First-principles data

Calculations on the magnesium interstitial in InP (+2 charge state, 1 × 10²⁰ defects per cm³, excluding phonon scattering by free carriers) with HSE06 (partly with r2SCAN force constants) + T-matrix and Boltzmann transport (remark: the same calculation in r2SCAN missed its lab check on dopants that give free carriers; the defect's scattering is probably a little low) yield a mean inverse phonon lifetime at 0.5 THz from defect-induced force-constant changes alone of 0.012 ns⁻¹, a mean inverse phonon lifetime at 1 THz from defect-induced force-constant changes alone of 0.42 ns⁻¹, a mean inverse phonon lifetime at 1.5 THz from defect-induced force-constant changes alone of 7.2 ns⁻¹, a mean inverse phonon lifetime at 2 THz from defect-induced force-constant changes alone of 52 ns⁻¹ and a mean inverse phonon lifetime at 3 THz from defect-induced force-constant changes alone of 74 ns⁻¹.
With rev-vdW-DF2, we obtain for the reaction HCOOH* → HCO* + OH* on Ru(0001) precovered with 1.3 PhEt per nm² (1.59 nm² cell, PhEt: ethylbenzene) (remark: this method missed its lab check on clean surfaces' barriers; an adsorbed state may be short-lived) a reverse activation barrier from the separately adsorbed products of 0.84 eV.
With GGA-PBEsol, we obtain for perovskite SrTiO<sub>3</sub> with 1 V_Ti + 2 V_O per 4 f.u. (most favorable arrangement found, cell and ions relaxed, space group P1, referred to pseudo-cubic axes a ≤ b ≤ c) (remark: not checked against measurements) a lattice parameter along the a axis of 3.831 angstrom, a cell parameter along the b axis of 3.861 angstrom, a c of 4.030 angstrom, a cell volume per formula unit of 59.49 Å3, an avg. ∠M–X–M (X = anion linking MX₆ octahedra) of 165.4 ° and a largest departure of a unit-cell angle from 90° of 3.7 °.
With HSE06 on r2SCAN geometries, we obtain for the Lomer edge dislocation in SiC (space group F-43m) (Burgers vector 1/2⟨110⟩, line along ⟨110⟩, glide plane (001), core structure: 5/7 ring, dipole array with cores 15 Å apart) (remark: this method missed its lab check; the crystal between the cell's cores is strongly sheared) an energy of the highest occupied state above the bulk valence band maximum, taken over both cores, for a bulk band gap of 2.23 eV of 0.34 eV and an E<sub>LUMO</sub> − E<sub>VBM</sub>(bulk), lowest over both cores (bulk E<sub>g</sub> = 2.23 eV) of 2.18 eV.